Calculated properties

compound  case  theory  remark  Ta 4f core-level shift relative to the free TaF5 molecule (solid BE from E_F, molecular BE from E_vac) [eV]  Ta 4f core-level shift relative to the mean binding energy inside the electrode [eV]
TaN(001)/a-Al2O3/TaN(001) stack  Ta atom (bonded to 6 N at 2.15 to 2.29 Å; 2.0 Å into the electrode from the electrode's outer plane) in a stack  LAK ΔSCF on r2SCAN geometries  atoms' shifts narrowly missed their lab check; one small model of the interface; the stack has a lower, rebuilt form  -12.05  -0.37